Simulation summary

LaO4Ta (P2/c) / r²SCAN / Hill shear modulus 63.48 GPa / isotropic Young's modulus in the Voigt–Reuss–Hill (VRH) scheme 166.4 GPa / ν_VRH 0.311 / longitudinal wave velocity of the polycrystalline aggregate 5.484 km s⁻¹ / transverse sound velocity v_t of the polycrystalline aggregate 2.873 km s⁻¹
AlO2SY (P4mm) / SevenNet-l3i5+D3(BJ) (machine-learned potential) / B_0 122 GPa
AgCuLa2Lu4 (I4mm) / PET-OMat-S (machine-learned potential) / transverse sound velocity v_t of the polycrystalline aggregate 1.515 km s⁻¹ / θ_D^el 166.6 K
GaInO7Zn4 (P63/mmc) / r2SCAN+D3(BJ) / average electronic part of the relative permittivity 4.152 / long-wavelength refractive index n_∞ averaged over polarisation directions 2.038
Ga5N3Sb2 (R3m) / r²SCAN / ρ 6.184 g cm⁻³ / average nearest-neighbor distance 2.203 Å / a-axis length 3.166 Å / unit cell dimension c 58.84 Å / avg. NN distance at the Sb site (4 neighbors) 3.067 Å
BrCl2K (R-3m) / GGA-PBEsol / elastic tensor component C13 7.74 GPa / elastic tensor component C33 28.91 GPa / elastic tensor component C44 7.18 GPa / ν_VRH 0.363 / longitudinal wave velocity of the polycrystalline aggregate 2.656 km s⁻¹ / transverse sound velocity v_t of the polycrystalline aggregate 1.231 km s⁻¹
NiZrF6 (Fm-3m), +1.5% biaxial strain in the (001) plane, other dimensions held / PET-OMat-S (machine-learned potential) (remark: without LO-TO splitting) / highest phonon wavenumber at q = 0 (without LO–TO splitting) 629 cm-1
Ga2InN5Sc2 (Immm) / HSE / enthalpy of formation -0.74 eV atom⁻¹